[HISS] Bi2SrO6(10-11) (P63/mcm), thickness t = 8.8 Å: calculated band gap = 3.21 eV [measured: bulk Bi2SrO6 (PbSb2O6 type, P-31m): band gap = 1.93 eV]